| compound | case | method | remark | result |
|---|---|---|---|---|
| O_i defect in amorphous In-Ga oxide, cation ratio In:Ga = 2:1 | peroxide configuration when the defect charge is 0, one O coordinated to In at 2.10 and 2.12 Å, the other to In at 2.27 and 2.33 Å, Fermi energy at the conduction band edge, relative to ½O2 | HSE06 (relaxed in HSE06) | a learned potential made the glass; not checked against measurements, and a related check on crystals missed; one site in one model | defect formation energy, q = 0 1.22 eV; defect formation energy, q = -1 0.89 eV; defect formation energy, q = -2 -0.42 eV |
| Ru(acac)2(CO) adsorbed on Ru(10-11) | acac: acetylacetonate | rev-vdW-DF2 | this method missed its lab check; some starts fell apart, so it may be short-lived | ΔE_form (ref. Ru(s), CH4(g), H2O(g), H2(g)) 8.31 eV |
| chlorine substituting for oxygen in amorphous indium gallium zinc oxide (In:Ga:Zn = 1:3:6) | relative to half a molecule each of Cl2 and O2, electron chemical potential at the CBM, O site with original nearest neighbours Ga at 1.82, 1.83 Å and Zn at 1.98 Å | HSE06 (relaxed in HSE06) | a learned potential made the glass; not checked against measurements; one site in one model | defect formation energy, q = +1 3.10 eV |
| chlorine substituting for oxygen in amorphous indium gallium zinc oxide (In:Ga:Zn = 3:1:1) | mean over sites, EF = E_CBM, vs. ½Cl2 and ½O2 | HSE06 (relaxed in HSE06) | a learned potential made the glass; not checked against measurements; some sites trap no further electrons | defect formation energy, q = +1 1.47 eV |
| cyclo[CCH2CH2CHCCHCH2CH]* on Ir(111) | - | rev-vdW-DF2 | this method missed its lab check | formation energy referenced to gas-phase CH4 and H2 6.33 eV |
| N on O's site in amorphous In-Zn oxide (In:Zn = 5:1) | at an O site originally bonded to Zn at 1.93 Å, In at 2.10 Å, In at 2.14 Å, Fermi level at the conduction band minimum, against ½N2 and ½O2 | DFT-HSE06 | a learned potential made the glass; not checked against measurements, and a related check on crystals missed; one site in one model | defect formation energy, q = +1 4.24 eV; defect formation energy, q = -1 4.58 eV |
| CH3CNHCH2 adsorbed on the Rh(111) surface | - | r2SCAN+rVV10//rev-vdW-DF2 | the same calculation in rev-vdW-DF2 missed its lab check; the slab's lower magnetic state isn't used | energy of formation from CH4(g), NH3(g) and H2(g) 2.37 eV |
| Co(Me-amd) adsorbed on Co(0001) | Me-amd: N,N'-dimethylacetamidinate | RPBE//rev-vdW-DF2 | the same calculation in rev-vdW-DF2 missed its lab check | ΔE_form (ref. Co(s), CH4(g), NH3(g), H2(g)) 6.35 eV |
| COH adsorbed on Si-terminated IrSi(011) (axes b < a < c) | - | RPBE//rev-vdW-DF2 | the same calculation in rev-vdW-DF2 missed its lab check | energy of formation from CH4(g), H2O(g) and H2(g) 2.39 eV |
| adsorbed (CH3)3CNH on N/Ti-terminated TiN(100) | - | optB88-vdW//rev-vdW-DF2 | the same calculation in rev-vdW-DF2 missed its lab check | energy of formation from CH4(g), NH3(g) and H2(g) 1.82 eV |
| Mo(CH3NCH2)(N(CH3)2)/Mo(110) | - | optB88-vdW//rev-vdW-DF2 | the same calculation in rev-vdW-DF2 missed its lab check | ΔE_form (ref. Mo(s), CH4(g), NH3(g), H2(g)) 1.56 eV |
| substitutional N at the O site in amorphous Ga2O3 | for EF at the conduction band minimum and ½N2 and ½O2 reservoirs, at the oxygen site formerly bound to gallium at 1.86, 1.90 and 1.92 Å | HISS | a learned potential made the glass; not checked against measurements, and a related check on crystals missed; one site in one model | defect formation energy, q = +1 6.76 eV; defect formation energy, q = -1 3.12 eV |
| CH3C(CH2)N* on Si-terminated CoSi2(111) | - | RPBE//rev-vdW-DF2 | the same calculation in rev-vdW-DF2 missed its lab check | energy of formation from CH4(g), NH3(g) and H2(g) 3.43 eV |
| H2 interstitial in amorphous InGaZnO4 with a low mass density of 5.24 g cm⁻³ | EF at the conduction band minimum, H2 gas reservoir, average for sites adjoining voids | DFT-HSE06 | a learned potential made the glass; not checked against measurements | E_f(intact H2, q = 0) -0.03 eV |
| C2 adsorbed on the Ni(111) surface | - | RPBE//rev-vdW-DF2 | the same calculation in rev-vdW-DF2 missed its lab check | formation energy referenced to gas-phase CH4 and H2 4.27 eV |
| Al(acac)(CH3) adsorbed on Al/Ni-terminated NiAl(110) | acac: acetylacetonate | RPBE//rev-vdW-DF2 | the same calculation in rev-vdW-DF2 missed its lab check | ΔE_form (ref. Al(s), CH4(g), H2O(g), H2(g)) 5.03 eV |